Computed values

* CdGa2HfO6(11-20) surface (P-3m1), 3.4 Å thick layer: r2SCAN+D3(BJ)-ATM γ_surf 0.78 J/m^2
* TlCu3Se2(100) surface (C2/m), 13.8 Å thick layer: HSE γ_surf 0.38 J/m^2
* BeGeSb2(110) surface (I-42d), 10.3 Å thick layer: DFT-LDA (remark: doubtful: it includes the strain energy of another functional's geometry) γ_surf 0.87 J/m^2
* TiNb5(100) surface (Cmmm), 4.6 Å thick layer: GGA-PBEsol γ_surf 2.24 J/m^2
* La4Pd2Ag5 (P2/m), (100) surface, 7.4 Å film: HISS (remark: doubtful: it includes the strain energy of another functional's geometry) γ_surf 1.04 J/m^2
* Hf5SnSb2(101) surface (I4/mcm), 12.5 Å thick layer: vdW-DF-C09 (remark: doubtful: it includes the strain energy of another functional's geometry) γ_surf 1.61 J/m^2
* NbCo2Al3 (P4/mmm), (110) surface, 4.0 Å film: GGA-PBEsol γ_surf 2.24 J/m^2
* SrLaGe4(100) surface (I-4m2), 11.2 Å thick layer: GGA-PBEsol γ_surf 0.87 J/m^2
* Ti4NbGa3(101) surface (I4/mcm), 11.2 Å thick layer: r²SCAN γ_surf 1.97 J/m^2
* LaHg2(11-20) surface (P6/mmm), 12.5 Å thick layer: GGA-PBEsol γ_surf 0.99 J/m^2
* indium(I) sulfide (In2S) (P31m), (10-10) surface, 17.1 Å thick layer: HSE (remark: doubtful: it includes the strain energy of another functional's geometry) γ_surf 0.21 J/m^2
* Au6Ag5In(001) surface (Immm), 18.2 Å thick layer: PET-MAD-S 1.6 (machine-learned potential) γ_surf 1.07 J/m^2
* Cs2Y2S3Te(11-20) surface (P3m1), 6.2 Å thick layer: HSE γ_surf 0.50 J/m^2
* AuCu2In4(100) surface (C2/m), 7.1 Å thick layer: HISS (remark: doubtful: it includes the strain energy of another functional's geometry) γ_surf 0.85 J/m^2
* Pd4AuSn(100) surface (C2/m), 8.4 Å thick layer: GGA-PBEsol γ_surf 1.65 J/m^2
* GdAg2(101) surface (I4/mmm), 13.7 Å thick layer: HSE (remark: doubtful: it includes the strain energy of another functional's geometry) γ_surf 1.24 J/m^2